formula, symmetry, system, theory, remark, ΔE_sub [eV]
Ti4Rh5Cu, P4/mmm, "Au(Cu) defect, 1 of 4 replaced", PET-OMat-S (machine-learned potential), -, 0.3
Hf8C4N3, C2/m, "Ti(Hf) defect (next to 4 C and 1 N), 1 of 16 replaced", hybrid DFT (HSE06), doubtful: it includes the strain energy of another functional's geometry, 0.2
wurtz-stannite Cu2HgSiS4, -, "Fe(Cu) defect, 1 of 8 replaced", hybrid DFT (HSE06), doubtful: it includes the strain energy of another functional's geometry, 0.4
SnTe2, P63mc, "Bi(Sn) defect, 1 of 8 replaced", vdW-DF3-opt1, doubtful: it includes the strain energy of another functional's geometry, 0.1
Au5Ga2Ge2, C2/m, "Zn(Ga) defect, 1 of 6 replaced", hybrid DFT (HSE06), -, -0.1
Sc2AgGa2, C2/m, "Ti substituting for Sc (next to 4 Ag and 6 Ga), 1 in 12", hybrid DFT (HSE06), -, 1.1
CrMnFeGa, F-43m, "Cu(Mn) defect, 1 of 8 replaced", MACE-MPA-0 (machine-learned potential), -, 0.6
tetragonal PbTiO3, P4mm, "Ru substituting for Pb, 1 in 8", DFT (PBEsol), -, 3.4
Mg2SiO4, Cmc21, "C(O) defect (site 1 of 4), 1 of 24 replaced", DFT-LDA, doubtful: it includes the strain energy of another functional's geometry, 9.1
MgPd2Ga, P4/mmm, "Zn(Ga) defect, 1 of 8 replaced", PET-MAD-S 1.6 (machine-learned potential), doubtful: it relaxed to a cell whose proportions differ from the given one's by over 8%, 0.1
SrZnBiF, P4/nmm, "Si(Bi) defect, 1 of 8 replaced", vdW-DF-cx, -, 0.1
Ga2B3P5, Imm2, "Si substituting for P (next to 1 B), 1 in 15", DFT (r2SCAN), -, 1.6
Ba2ZnWO6, Fm-3m, "Mo substituting for W, 1 in 4", DFT (PBEsol), -, 0.9
CaTi2O4, Cmcm, "Hf(Ca) defect, 1 of 6 replaced", PET-OMat-S (machine-learned potential), -, 1.6
YPt5Pd2, Pbam, "Au(Pd) defect, 1 of 8 replaced", hybrid DFT (HSE06), -, 0.2
gamma-GeSe, -, "Au(Ge) defect (site 1 of 2), 1 of 16 replaced", r2SCAN+rVV10, -, 0.6
Na2AuSn3, P63/mmc, "Cd(Na) defect (6-fold site), 1 of 8 replaced", DFT (r2SCAN), -, 1.2
Mn2Ta2O7, C2/m, "vanadium-on-tantalum substitution, 1 of 6 replaced", DFT (r2SCAN), not the ground state, 1.3
MgSc3Pt2, Pmc21, "Hf(Sc) defect (site 1 of 3), 1 of 12 replaced", DFT (PBEsol), -, 0.3
CrRh3, Pm-3m, "Cu(Cr) defect, 1 of 8 replaced", SevenNet-0 (machine-learned potential), -, 0.8
geikielite (MgTiO3), R-3, "Ge(O) defect, 1 of 24 replaced", r2SCAN-L, doubtful: it includes the strain energy of another functional's geometry, 10.1
TaNbMoP3, P3m1, "W(Ta) defect, 1 of 4 replaced", DFT-LDA, doubtful: it includes the strain energy of another functional's geometry, 0.9
1T-TiSe2, -, "Ge(Se) defect, 1 of 18 replaced", r2SCAN+rVV10, -, 3.0
ordered Hf0.25Zr0.5Ti0.25Se2, P3m1, "Cl(Se) defect (site 7 of 8), 1 of 32 replaced", DFT-LDA, doubtful: it includes the strain energy of another functional's geometry, -0.9